compound & symmetry & theory & remark & bulk modulus divided by modulus of rigidity & longitudinal wave velocity [km s⁻¹] & sound velocity v$_{T}$ (shear mode) [km s⁻¹] & Debye-averaged speed of sound [km s⁻¹] & T$_{D}$ [K] & κ$_{L}$,min [W m-1 K-1] \\
\hline
Y$_{3}$NiRh$_{2}$ & P4/mmm & DFT-r2SCAN & metallic, and in good metals electrons carry most of the heat & 2.87 & 4.56 & 2.22 & 2.50 & 275 & 0.69 \\
SrFeF$_{5}$ & C2/c & r²SCAN+U & - & 2.67 & 5.40 & 2.70 & 3.03 & 357 & 0.94 \\